First-principles data

r2SCAN meta-GGA gives tetragonal HfV2 (I41/amd) (non-spin-polarized) a mass density of 9.59 g/cm3, an E_coh of 5.17 eV per atom and a density of states at the Fermi energy of 2.236 per eV per atom. As measured, HfV2 (Laves C15, Fd-3m) has a density of 9.3 g/cm³.